| Formula | Symmetry | Method | 5 nm particle formation energy from slabs optimized with a machine learning potential rather than DFT [eV atom⁻¹] |
|---|---|---|---|
| CsRbZn8Sb2Te6O32 | No. 2 | r²SCAN, with faces that a learned potential relaxed and DFT didn't | -1.299 |
| Rb3Sr5Ru4MoRe3O32 | No. 81 | r²SCAN, with faces that a learned potential relaxed and DFT didn't | -1.954 |
| Mg2RhSb3O10(OH)2 | P-1 | PBEsol, with faces that a learned potential relaxed and DFT didn't | -1.461 |
| NaMn2FeO6 | Pnma | r²SCAN+U, with faces that a learned potential relaxed and DFT didn't | -1.771 |
| KSi25P5 | No. 44 | r²SCAN+rVV10, with faces that a learned potential relaxed and DFT didn't | 0.086 |
| Na2BaGeTe4 | No. 121 | PBEsol, with faces that a learned potential relaxed and DFT didn't | -0.696 |
| AgSbS2 | No. 62 | r²SCAN+D4, with faces that a learned potential relaxed and DFT didn't | -0.179 |
| NdTaO4 | P21/c | r²SCAN, with faces that a learned potential relaxed and DFT didn't | -3.254 |
| hexagonal BiPO4 | No. 152 | r²SCAN, with faces that a learned potential relaxed and DFT didn't | -1.993 |
| Ru2O2F5 | P-1 | r²SCAN, with faces that a learned potential relaxed and DFT didn't | -1.579 |
| KMg2RhSb3O11(OH) | No. 2 | r²SCAN, with faces that a learned potential relaxed and DFT didn't | -1.696 |
| Tl4Cu3CdF12 | No. 204 | r²SCAN, with faces that a learned potential relaxed and DFT didn't | -1.939 |
| BaMg4Te5 | No. 198 | r²SCAN+rVV10, with faces that a learned potential relaxed and DFT didn't | -1.074 |
| Fe5Si2Te2 | No. 84 | r²SCAN, with faces that a learned potential relaxed and DFT didn't | 0.191 |
| Zn4Fe2O7 | C2/m | r²SCAN+U, with faces that a learned potential relaxed and DFT didn't | -1.468 |
| Mg3Be4P4H2 | No. 166 | r²SCAN, with faces that a learned potential relaxed and DFT didn't | -0.392 |